First-principles data

When the gas-phase formation of Mo(SiH3)F4 and HF from MoF5 and SiH4 by silylation is calculated with ωB97X-D3(BJ), the first reactant's reacting Mo–F bond length is 1.81 angstrom, the Mayer bond order of the first reactant's reacting molybdenum–fluorine bond is 0.96, the Hirshfeld stockholder charge of the first reactant's molybdenum atom is 1.08 e, the r(H-Si) for the reacting bond of reactant 2 is 1.48 angstrom and the Mayer's bond order for the reacting hydrogen-silicon bond in the second-listed reactant is 0.96.
When a pair of neutral Kr and Re atoms in vacuum (lowest-energy electronic solution found, vs. two non-interacting atoms) is calculated with scalar-relativistic Hartree-Fock (remark: not checked against measurements), the potential energy of interaction with the atoms 0.8 Å apart is 572.4 eV, the potential energy of interaction with the atoms 0.9 Å apart is 359.3 eV and the potential energy of interaction with the atoms 1 Å apart is 230.7 eV.